Calculated properties

ZrTaNb4N6 (P3m1), 5 GPa / PBE / relative volume variation: -1.605 %
La2AlRuO6 (P4/mmm), 1.5 GPa / LDA / relative volume variation: -0.646 %
Sn3Si3P8 (P-6), 2 GPa / PBEsol / relative volume variation: -3.427 %
TaNbSe5 (I4mm), at 4 GPa / PBEsol / relative volume variation: -10.76 %
NbReS2Te2 (P-6m2), at 3 GPa / PBE+D3(BJ) / relative volume variation: -5.302 %
Nb2Se5 (I4/mmm), 2 GPa / PBEsol / relative volume variation: -4.641 %
Sn4GeSeTe4 (R3m), 3 GPa / PBE / relative volume variation: -7.366 %
HfZr3O8 (I-42m), 6 GPa / PBEsol / relative volume variation: -2.910 %
NaLiClI (R3m), at 0.5 GPa / PBE / relative volume variation: -2.296 %
LaYTi2O6 (P4/mmm), 9 GPa / PBEsol / relative volume variation: -3.983 %
L10 NiFe (P4/mmm), at 5 GPa / PBE / relative volume variation: -2.495 %
AlTaSe4 (P-6m2), at 1.5 GPa / PBE+D3(BJ) / relative volume variation: -2.915 %
Ta3Al3C5 (P63/mmc), 5 GPa / PBEsol / relative volume variation: -1.953 %
ThCr2Si2-type KNi2Se2 (I4/mmm), at 3 GPa / PBE / relative volume variation: -6.490 %
Sn2SiC (R3m), 2 GPa / r2SCAN+rVV10 / relative volume variation: -2.703 %
KNaFeF4 (I4mm), 6 GPa / PBEsol / relative volume variation: -9.420 %
wurtzite magnesium telluride, 1 GPa / PBEsol / relative volume variation: -2.579 %
Sc2GaAlO6 (R3), 10 GPa / PBEsol / relative volume variation: -4.846 %
NaAlNBr (R3m), at 1 GPa / PBEsol / relative volume variation: -5.911 %
Nb3CS2 (P-3m1), 3 GPa / PBEsol / relative volume variation: -1.518 %
Sr2NbTiO6 (P4/mmm), 4 GPa / PBEsol / relative volume variation: -2.042 %
K3NaCu4Mo4N8 (I-4m2), at 1.5 GPa / PBE / relative volume variation: -2.323 %
RuCoNiSi6 (P3m1), 3 GPa / PBEsol / relative volume variation: -1.621 %
tetragonal barium titanate, 5 GPa / PBE / relative volume variation: -4.518 %